DFT results

According to rev-vdW-DF2//r²SCAN+rVV10, the reaction Ge2H6(g) → GeH3* + GeH3* (dissociative adsorption) at the two atoms of one dimer (bare Si and bare Si) on Si(001)-(2×1) with spectator H adatoms and a single Sb atom buried directly below the reaction site (2.36 nm² cell) (remark: r2SCAN+rVV10 missed its lab check on barriers) has an activation energy with respect to the adsorbed reactant of 0.57 eV, a transition-state energy relative to the separated reactants of 0.15 eV, a reverse activation energy of 1.78 eV and an overall kinetic barrier (largest cumulative energy climb between any state and a later one) of 0.57 eV. At the optB88-vdW//r²SCAN+rVV10 level, the reaction [C2H3O2]* + Mo(C6H6)2 → [C2H3O2]Mo(C6H6)* + C6H6 at a full inhibitor layer of acetic acid (bound by AcOH + OH* → C2H3O2* + H2O; 3.4 per nm²), less one molecule per cell, on a-SiO2 slab with 4.1 surface OH per nm² (1.45 nm² cell) (remark: not checked against measurements; from a constrained structure, not a true saddle; one patch of a glass that a learned potential made; the slab has a lower form) shows an energy barrier with respect to the adsorbed state of 1.59 eV.